{"formula": "4H-SiC", "sg": "P6_3mc", "case": "scandium-scandium pair (Sc(Si)–Sc(Si)), 4H polytype, charge -1, spin 1/2, on the quasi-cubic site of Si and the quasi-cubic site of Si, about C1 symmetry, nucleus: C with 4 Si at 1.87 to 1.90 Å, 2.85 Å from the atom with the most spin", "xc": "r2SCAN on HSE06 geometries", "net spin on the atom (in its Voronoi cell) [electrons]": 0.064}
{"formula": "second transition state in the aqueous cleavage of the Si-O bond of Si(OH)3-OSi(CH3)3 (a cluster model of a silylated oxide or low-k film) by OH⁻", "case": "3 further explicit waters, etchant at 1 mol/L, associative path; at this point: Si-O breaks", "xc": "ωB97M-V/SMD//B3LYP-D4", "Si-O Wiberg bond order (bond to the leaving group)": 0.25, "intrinsic atomic orbital charge on the central Si [e]": 1.88, "intrinsic atomic orbital charge on the leaving O [e]": -1.01}
{"formula": "reaction Rh(CH2CHCHCH2)(Cp)* → Rh(Cp)* + CH2CHCHCH2* on Rh(100)", "xc": "optB88-vdW//rev-vdW-DF2", "remark": "this method puts whole depositions too far uphill; an adsorbate's ring lies on the surface, and has nearly left its metal", "reaction energy (each species adsorbed separately) [eV]": -0.63}
{"formula": "hydroxylated hexagonal La2O3(0001), with 10.0 OH per nm²", "case": "loss peak (mostly the O-H stretch of weakly hydrogen-bonded OH bonded to three La; the lower in wavenumber of 2 such) in the infrared difference spectrum (after less before, reacting groups only, field normal to the surface, 20 cm-1 line width) of the step O-H* + O-HfCl3* → (O)2HfCl2* + HCl (earlier: HfCl4 binds at O-H and loses Cl as HCl), 1.2 nm² cell", "xc": "r2SCAN+rVV10", "remark": "not checked against measurements; one of several forms of this termination; the product may have lower forms", "infrared intensity lost (per cell, as that of one line of the same height) [km/mol]": 26}
{"formula": "a bilayer of HfSSe (S-Hf-Se from the bottom) on HfS2 sliding from AbC AcB to AbC BaC stacking", "case": "sites lettered from the bottom, anions in capitals, strained to a common lattice", "xc": "rev-vdW-DF2", "remark": "not checked against measurements; sensitive to the choice of valence shells", "interlayer binding energy (in AbC BaC stacking) [meV/Å²]": 17.77, "sliding barrier (out of AbC BaC stacking) [meV per unit cell]": 12.50, "sliding barrier per area (out of AbC BaC stacking) [meV/Å²]": 1.086, "sliding barrier (out of AbC AcB stacking) [meV per unit cell]": 11.14, "peak interlayer shear stress (out of AbC BaC stacking) [MPa]": 254}
{"formula": "H2 on amorphous HfO2 with fluorine at 6.7 per nm²", "case": "not dissociated, surface concentration 0.84E14 cm-2", "xc": "r2SCAN+rVV10", "remark": "one small patch, and a learned potential made the glass; the surface is metastable, as it has a lower form", "net Bader charge on the adsorbate [e]": 0.03, "vacuum level shift on adsorption [eV]": -0.14}
{"formula": "α-cristobalite SiO2(101) slab bearing 4.9 single silanols (≡Si-OH) per square nanometer of surface", "case": "band of the O-H stretch of hydrogen-bonded OH bonded to Ge (the higher in wavenumber of 2 such; one mode per cell) at the reacting site after the step Ge-O-H* + Hf(NMe2)4 → Ge-O-Hf(NMe2)3* + HNMe2 (earlier: GeCl4 binds at O-H and loses Cl as HCl, then H2O replaces the grafted group's Cl with OH, releasing HCl (three times)), 1.6 nm² surface cell", "xc": "rev-vdW-DF2", "remark": "the product may have lower forms", "mean length of the stretching bonds [Å]": 0.996}
{"formula": "near-interfacial N_Si defect with H incorporated in Si4O5N2-on-Si(001)", "case": "at a depth of 2.1 Å in the Si from interface 1", "xc": "HSE06", "remark": "one site in one model; its depth differs with its charge", "net spin moment (charge state -2) [μB]": 0.00}
{"formula": "In monomer on Au(111)", "xc": "r2SCAN+rVV10", "distance to the nearest Au atom (at its lowest site) [Å]": 2.83, "height above the clean surface's outermost atom (at its lowest site) [Å]": 2.27, "Bader charge (at its lowest site) [e]": 0.59, "magnitude of its Hirshfeld spin moment (at its lowest site) [μB]": 0.00, "energy in the hcp hollow less that in the fcc hollow [eV]": 0.023}
{"formula": "amorphous porous organosilicate (SiCOH) with a 2:3 molar ratio of methyl groups to silicon (Si27C18O45H54 structural model)", "case": "reaction Si-CH3 + HBr → Si-Br + CH4 of one molecule with one Si-CH3 bond, average of 3 typical bonds", "xc": "PBE0-D3(BJ) on r2SCAN+rVV10 geometries", "remark": "barely checked against measurements; the glass is a bond-switching model; probably about 0.2 eV too low, to judge by coupled cluster on molecules", "transition-state energy (relative to the free gas and the empty glass) [eV]": 1.57, "activation barrier (from the molecule's lowest state beside the bond) [eV]": 1.96}
{"formula": "reaction Ir(EtCp)(cod)* → Ir(EtCp)* + cod* on Ir(111) precovered with 5.6 NH per nm²", "case": "1.61 nm² cell, cod: 1,5-cyclooctadiene", "xc": "harmonic transition-state theory on r2SCAN+rVV10//rev-vdW-DF2", "remark": "the same calculation in rev-vdW-DF2 missed its lab check on clean surfaces' barriers; the layer has a lower arrangement that the search missed; the search may have missed a lower arrangement of the layer; the path may rise further; only an estimate, as no saddle converged; may be too fast, as any rise to the separated fragments isn't counted; DFT didn't follow the whole path", "log10 of the forward rate constant in s⁻¹ (200 °C)": -12.2, "log10 of the forward rate constant in s⁻¹ (300 °C)": -7.6, "log10 of the forward rate constant in s⁻¹ (400 °C)": -4.5, "log10 of the reaction probability per collision from the gas (300 °C, if the layer doesn't block it)": -14.2}
{"formula": "amorphous indium gallium oxide with an atomic In:Ga ratio of 1:5", "case": "O atom (bonded to 1 In and 2 Ga; 3.70 Å from the defect) at interstitial H (charge +1; as a hydroxyl; nearest metals Ga at 2.4 Å, Ga at 2.5 Å, Ga at 2.6 Å, Ga at 3.0 Å and Ga at 3.4 Å)", "xc": "HSE06 on r2SCAN geometries", "remark": "such values missed their lab check; a learned potential made the glass", "quadrupole coupling C_Q of ¹⁷O [MHz]": 4.30}
{"formula": "amorphous Y2Si2O7", "case": "reaction Y-O + NH3 → Y-NH2 + H-O of one molecule with one Y-O bond, at one 2.39 Å bond picked for a low transition state, with the attacked Y bonded to 8 O, and the leaving O to 1 Si and 2 Y at angles of 92° and 112° to the bond", "xc": "PBE0-D3(BJ) on r2SCAN+rVV10 geometries", "remark": "a learned potential made the glass", "calculated gap of the cell at Γ (before the molecule comes) [eV]": 6.63, "calculated gap of the cell at Γ (with the molecule beside it, before it reacts) [eV]": 6.70, "calculated gap of the cell at Γ (at the transition state) [eV]": 6.63, "calculated gap of the cell at Γ (in the product) [eV]": 6.45}
{"formula": "the reaction SiH3CH3* → CH3* + SiH3* on Si-terminated NbSi2(10-12) precovered with 5.2 I per nm²", "case": "1.53 nm² cell", "xc": "r2SCAN+rVV10//rev-vdW-DF2", "remark": "the same calculation in rev-vdW-DF2 missed its lab check on clean surfaces' barriers; the surface itself rearranges; the layer rearranges into a higher form than its reference, and a lower one may exist; a lower path, on which other bonds change too, may exist; the clean surface was searched harder than the layer; it binds differently on the clean surface", "energy of the transition state less that on the clean surface, both relative to the gas [eV]": 1.15}
{"formula": "amorphous indium gallium oxide with an atomic In:Ga ratio of 1:2", "case": "O atom (bonded to 1 In and 2 Ga; 3.17 Å from the defect) at an O vacancy (charge 0; the missing O was bonded to 3 Ga; nearest metals Ga at 1.5 Å, In at 2.2 Å, Ga at 2.8 Å, Ga at 2.9 Å and Ga at 3.4 Å)", "xc": "LAK on r2SCAN geometries", "remark": "such values missed their lab check; a learned potential made the glass", "quadrupole coupling C_Q of ¹⁷O [MHz]": 4.01}
{"formula": "ZnSnO3 glass", "case": "one Ne atom, at one cell's bottleneck, in a ring of 2 Sn, 4 Zn and 6 O atoms, centred 1.44 Å from the nearest atom of the undisturbed glass, closest contact Ne to O 2.18 Å, at the transition state", "xc": "r2SCAN+rVV10", "remark": "a learned potential made the glass; bonds of the glass change", "harmonic wavenumber of the guest with the glass held still (highest mode) [cm-1]": 440, "harmonic wavenumber of the guest with the glass held still (2nd highest mode) [cm-1]": 170}
{"formula": "SiH3Cl* dissociation into SiH2Cl* and H* on the Si-terminated (112) surface of tetragonal MoSi2 with 5.6 preadsorbed I atoms per nm²", "case": "supercell area of 1.24 nm²", "xc": "r2SCAN+rVV10//rev-vdW-DF2", "remark": "the same calculation in rev-vdW-DF2 missed its lab check on clean surfaces' barriers; the surface itself rearranges; the layer rearranges into a higher form than its reference, and a lower one may exist; the search may have missed a lower arrangement of the layer", "activation barrier from the adsorbed reactant [eV]": 1.15, "energy of the transition state relative to the gas-phase reactant [eV]": 0.93}
{"formula": "Nb_2 on clean Ta-terminated θ-TaN(0001)", "case": "lowest-lying isomer found, unreacted with the support", "xc": "PBEsol", "remark": "the same calculation in r2SCAN+rVV10 missed its lab check; the program warned about an electronic state", "binding energy per atom against free atoms (positive if bound) [eV]": 7.18}
{"formula": "second transition state in the aqueous cleavage of the Si-O bond of SiF3-OHf(OH)3 (a cluster model of a silicate of Hf) by HF with H3O⁺", "case": "3 further explicit waters, etchant at 1 mol/L, its parts already together, associative path; at this point: 2 H transfers", "xc": "ωB97M-V/SMD//B3LYP-D4", "Si-O Wiberg bond order (bond to the leaving group)": 0.70, "intrinsic atomic orbital charge on the central Si [e]": 2.04, "intrinsic atomic orbital charge on the leaving O [e]": -0.94}
{"formula": "elementary step Ta(CH3)3Cl2* → Ta(CH2)(CH3)2Cl2* + H* on Al3Ta(110) (Al termination) with C2H5 pre-adsorbed at 5.0 per nm²", "case": "supercell area of 1.4 nm²", "xc": "RPBE//rev-vdW-DF2", "remark": "the layer rearranges into a higher form than its reference, and a lower one may exist; a lower path may have been missed; the reactant is unbound in this method, so this means little", "activation barrier from the adsorbed reactant [eV]": 3.47}
{"formula": "dissociation of adsorbed CH3C(C)C(CH)CH3 into adsorbed CH3C(C)C(C)CH3 and H on the Al/Ru-terminated RuAl(110) surface", "xc": "r2SCAN+rVV10//rev-vdW-DF2", "remark": "not checked against measurements; the slab's lower magnetic state isn't used", "reaction energy (each species adsorbed separately) [eV]": -0.46}
{"formula": "clean Cu(111) surface", "case": "intact adsorbed (1,3-cyclohexadiene)(methylcyclopentadienyl)iridium, θ = 0.67 nm⁻²", "xc": "r2SCAN on r2SCAN+rVV10 geometries", "remark": "partly dissociated, with a bond stretched by over 18%", "work function with the adsorbate [eV]": 3.77}
{"formula": "reaction Co(iPr-amd)2* → Co(CH3CH(CH3)NC(CH2)NCH(CH3)CH3)(iPr-amd)* + H* on Si-terminated CoSi2(111) precovered with 6.1 H per nm²", "case": "1.49 nm² cell, iPr-amd: N,N'-diisopropylacetamidinate", "xc": "RPBE//rev-vdW-DF2", "remark": "any barrier to entering the layer is left out; may be bound too weakly, as this method favours another spin", "energy of the transition state relative to the gas-phase reactant [eV]": 2.64}
{"formula": "GaN(10-10) facet whose top Ga atoms each carry one NH2 and whose top N atoms each carry one H", "case": "etch step *Ga + *NH2 + HCl(g) → *Ga-Cl + NH3(g) (HCl turning NH2 into NH3; once the site has reacted with 1 HCl), cell area 0.99 nm²", "xc": "HSE06-D3(BJ)//r2SCAN+rVV10", "calculated gap of the thin slab with its surface states (before the step) [eV]": 3.58, "highest occupied level of the slab (before the step, relative to vacuum) [eV]": -6.32, "lowest unoccupied level of the slab (before the step, relative to vacuum) [eV]": -2.75}
{"formula": "Ruddlesden-Popper Sr5Ti4O13 with 2 Pb for Sr in 2 formula units", "case": "lowest arrangement found, stress-free, space group P-1, the ideal Ruddlesden-Popper cell's axes a ≤ b, single domain at 0 K and fixed strain", "xc": "LDA", "remark": "the same calculation in r2SCAN+rVV10 missed its lab check; functionals disagree over twofold along one direction", "mean static permittivity": 163, "static permittivity along a": 242, "static permittivity along b": 157, "static permittivity along c": 91.0}
{"formula": "AlN(10-10) slab whose top Al atoms each carry one F and whose top N atoms each carry one H", "case": "recoil ejection of AlF from the surface, T = 0 K, supercell area 0.93 nm², one trajectory following a 14.74 eV outward normal recoil of the whole AlF species, with its Al atom 1.56 Å deeper than the topmost atom and 3 Al–N bonds to the surface", "xc": "r2SCAN molecular dynamics", "rise of the AlF (at 86.9 fs) [Å]": 3.50, "rise of the AlF (at 116.44 fs) [Å]": 4.00}
{"formula": "rutile-type GeO2(110) slab with 3.7 HCl per nm² adsorbed on its originally bare surface", "case": "removal of one surface atom as GeCl4(g), 1.07 nm² supercell", "xc": "RPBE//r2SCAN+rVV10", "remark": "not checked against measurements; an upper bound; sensitive to the slab's thickness", "removal energy (at the easiest site found, with any ligands taken from the surface) [eV]": 1.32}
{"formula": "PtAl2", "sg": "Fm-3m", "case": "boron diffusing interstitially, in its equilibrium configuration B kicks out a host Pt atom and occupies its site", "xc": "r2SCAN+rVV10 + harmonic transition-state theory on rescaled r2SCAN geometries and vibrations", "remark": "not checked against measurements; the lowest interstitial has a host atom off its site, which may take a high barrier to reach; in the undisturbed crystal it would dissolve less, bind to vacancies much more strongly and perhaps move faster; reaching this path from the most stable site may cost more", "log10 of the diffusivity in m²/s (100 °C)": -27.5, "log10 of the diffusivity in m²/s (400 °C)": -18.1, "log10 of the diffusivity in m²/s (800 °C)": -13.8, "activation energy of diffusion (Arrhenius slope at 400 °C) [eV]": 1.56, "log10 of the diffusion prefactor D0 in m²/s (400 °C)": -6.5}
{"formula": "Si-terminated CoSi2(111)/Ru(0001) coincidence interface with W on the Co site", "case": "one solute per 0.86 nm² of interface, lattice-matched at 7:13 surface cells with a 5.2° twist, mismatch strain of 2% and 2% taken up by Ru", "xc": "RPBE", "remark": "the same calculation in r2SCAN missed its lab check; an idealized interface, with no sites tried inside the Ru; the conductor would break within itself first", "Rice-Wang change in the work of separation per solute atom (negative if embrittling) (solute on the Ru fracture surface) [eV]": 2.16}
{"formula": "SiH3Cl adsorbed on Si-terminated MnP-type RhSi(011) (axes b < a < c) precovered with 4.4 PF3 per nm²", "case": "supercell area of 1.58 nm²", "xc": "RPBE//rev-vdW-DF2", "remark": "the same calculation in rev-vdW-DF2 missed its lab check on clean surfaces; an adsorbed state may be short-lived; it binds differently on the clean surface", "change in adsorption energy from the clean surface (positive if weaker) [eV]": 0.22}
{"formula": "reaction Ni(CH2CHCH2)Cp(g) + 16 N2O(g) → Ni(s) + 8 CO2(g) + 5 H2(g) + 16 N2(g)", "xc": "optB88-vdW//rev-vdW-DF2", "remark": "this method missed its lab check, putting depositions too far uphill", "electronic reaction energy [eV]": -38.78, "reaction free energy with each gas at 1 bar (200 °C) [eV]": -48.18, "reaction free energy with each gas at 1 bar (300 °C) [eV]": -49.83, "reaction free energy with each gas at 1 bar (400 °C) [eV]": -51.51}
{"formula": "gaseous InMe(OtBu)", "case": "name: (tert-butoxo)(methyl)indium", "xc": "G0W0@ωB97X-D3(BJ)//ωB97X-D3(BJ)", "remark": "not checked against measurements", "binding energy of occupied level 13 (counted from the highest, with levels of like energy grouped) [eV]": 15.4, "binding energy of occupied level 14 (counted from the highest, with levels of like energy grouped) [eV]": 17.8, "binding energy of occupied level 15 (counted from the highest, with levels of like energy grouped) [eV]": 21.7, "binding energy of occupied level 16 (counted from the highest, with levels of like energy grouped) [eV]": 22.2, "binding energy of occupied level 17 (counted from the highest, with levels of like energy grouped) [eV]": 23.7, "binding energy of occupied level 18 (counted from the highest, with levels of like energy grouped) [eV]": 24.2}